Computed values

ωB97X-D3(BJ) run on gaseous CF3CN⁻, doublet, anion of: trifluoroacetonitrile finished: most positive spin population of an individual carbon atom from Hirshfeld analysis = 0.33, unpaired spin population on nitrogen from Hirshfeld analysis = 0.51